- AlGaAsSb [#115], neutral interstitial copper atom, 32-atom cell: r²SCAN largest displacement magnitude among host-lattice atoms 0.141 angstrom
- Cd2MgSe3 (110) surface [#12], 11.2 Å film: r2SCAN+rVV10 valence band maximum below the vacuum level 5.19 eV
- SnNiCu2 [#129]: r²SCAN near-Fermi-level density of states (DOS, window half-width ≈ 0.4 eV) 0.428 states/eV per atom
- Rh3Zr2Hf [#71]: PET-OMAD-S (machine-learned potential) lowest Γ-point phonon frequency excluding acoustic modes (imaginary reported as negative) 90.99 cm^-1
- elpasolite NiNaRb2F6, platinum substitutional on nickel, 1 in 4: r²SCAN average of the 6 shortest interatomic distances from the doping site 1.939 angstrom
- rhombohedral BiBaO3, arsenic substitutional on oxygen, 1 in 18: SevenNet-l3i5 (machine-learned potential) (remark: doubtful: the cells may differ in a second way, such as a distortion that only some of them made, so their differences needn't come from the stated change) energy of substitution 1.08 eV
- CdRb2Cl2Br2 [#139]: GGA-PBEsol volume 32.5 Å³/atom
- CaSc4Ga5 [P4/mmm]: HSE03 calculated electronic band gap 0.00 eV
- Bi2SbTe [#166]: PET-MAD-S 1.6 (machine-learned potential) (remark: doubtful: it relaxed to a cell whose proportions differ from the given one's by over 8%) volume 32.6 Å³/atom
- Ni (110) surface, 7.3 Å film: EAM (force field) E_surf 2.05 J m-2 [experiment: Ni (Fm-3m): mean surface energy = 1.73 J/m²]
- Ni16Cu2Al27 [#12], close pair: mBEEF (remark: doubtful: it includes the strain energy of another functional's geometry) pair interaction energy E_int (negative values indicate attraction) 0.011 eV
- Zn4Au2Zr3 [#12]: r²SCAN volume 17.4 Å³/atom